Simulation summary

Calculations on an O atom (bonded to 1 Ga and 2 Zn at 1.81 to 1.95 Å) in amorphous Ga-Zn oxide (Ga:Zn = 2:1) (defect-free, quenched sample 7) with HSE06 on r2SCAN geometries (remark: such values missed their lab check; a learned potential made the glass; the sign means little, as η is near 1) yield a ¹⁷O QCC (C_Q) of -4.03 MHz.

With HSE06 on r2SCAN geometries, we obtain for an O atom (bonded to 2 In and 2 Zn at 1.95 to 2.51 Å) in amorphous In-Zn oxide (In:Zn = 2:1) (defect-free, quenched sample 7) (remark: such values missed their lab check; a learned potential made the glass) a ¹⁷O QCC (C_Q) of 2.51 MHz.

With DFT-r2SCAN, we obtain for an O atom (bonded to 2 In and 2 Ga; 3.39 Å from the defect) at an O vacancy holding one H (charge +1; as H on metal; the missing O was bonded to 2 In, 1 Ga and 1 Zn; nearest metals Ga at 1.9 Å, Zn at 2.1 Å, In at 2.3 Å, In at 2.7 Å and In at 3.2 Å) in amorphous In-Ga-Zn oxide (In:Ga:Zn = 3:2:1) (remark: such values missed their lab check; a learned potential made the glass) a ¹⁷O QCC (C_Q) of 2.77 MHz and an electric field gradient asymmetry parameter of 0.57.

Calculations on an O atom (bonded to 2 Ga and 1 Zn; 3.29 Å from the defect) at an O vacancy with one H 2.4 Å away (charge -1; as H on metal; the missing O was bonded to 1 Ga and 2 Zn; the metals nearest to the vacant site are Ga at 1.4 Å, Zn at 1.6 Å, Zn at 1.7 Å, Ga at 3.3 Å and Ga at 3.4 Å) in amorphous gallium zinc oxide with an atomic Ga:Zn ratio of 1:1 with LAK on r2SCAN geometries (remark: such values missed their lab check; a learned potential made the glass; metals trap two of the electrons) yield a ¹⁷O QCC (C_Q) of 3.59 MHz.